Simulation summary

Crystal, Space group, Theory, Result
C₁₄H₁₉N₃O₃, "P1̄, triclinic", r2SCAN+rVV10, electron density-of-states effective mass 7.9 m₀; effective density of states at the conduction band edge at 300 K 5.6e+20 per cm³; energy separation between the two lowest conduction bands 0.05 eV; effective mass of holes 12 m₀; effective hole mass for density of states calculations 12 m₀; N_v at 300 K 9.9e+20 per cm³
BaMgAgAs₂, "I4̄m2, tetragonal", r2SCAN meta-GGA, real permittivity ε′ at 633 nm 5.7; imaginary part of the dielectric constant at a wavelength of 633 nm 6.3
Ba₂Sr₆MnTi₇O₂₄, "Cmm2, orthorhombic", r2SCAN+U, elastic modulus c11 335 GPa; elastic modulus c12 72.9 GPa; elastic modulus c13 99.8 GPa; elastic modulus c22 332 GPa; elastic modulus c23 98.7 GPa; elastic modulus c33 261 GPa
Ba₄AgTa₃O₁₂, "Im3̄m, cubic", HSE06 hybrid DFT, computed band gap in the presence of spin-orbit coupling 2.21 eV
Ag₂PdP₂O₇, "C2/c, monoclinic", r2SCAN meta-GGA, 4d orbital population per Ag atom (occupied states) 9.9; Ag 4d-band center vs. VBM (occupied states) -1.73 eV; 4d orbital population per Pd atom (occupied states) 8.6; Pd 4d-band center vs. VBM (occupied states) -1.56 eV; 3p orbital population per P atom (occupied states) 1.1; P 3p-band center vs. VBM (occupied states) -6.75 eV
K₂PS₅, "P1̄, triclinic", r2SCAN+rVV10, distance to the convex hull 0.0 meV per atom; energy of cohesion 3.45 eV per atom; density 2.13 g cm⁻³
NaMnCrF₆, "P321, trigonal", r2SCAN+U, μ_Mn 4.25 μ_B
Cu₂MgSiTe₃S, "Cm, monoclinic", GW (G0W0@r2SCAN), VBM quasiparticle weight Z 0.74; Z factor at the conduction band edge 0.78
Sr₂Au₂In, "P4/mbm, tetragonal", r2SCAN meta-GGA, absolute value of the nuclear quadrupole coupling constant of indium 96.1 MHz; highest In NQR frequency 16.0 MHz
Ba₆MgAg₃, "P2₁/m, monoclinic", r2SCAN meta-GGA, V_zz(Mg) 0.45 ×10²¹ V/m²; magnesium electric field gradient (EFG) asymmetry parameter 0.97; absolute value of the nuclear quadrupole coupling constant of magnesium 2.17 MHz; highest Mg NQR frequency 0.578 MHz
Sr2AcRuO6, P21/c, r2SCAN meta-GGA, mean atomic volume 15 Å^3/atom
Y6Fe2Cu, Immm, r2SCAN meta-GGA, net spin moment 0.0 μB/atom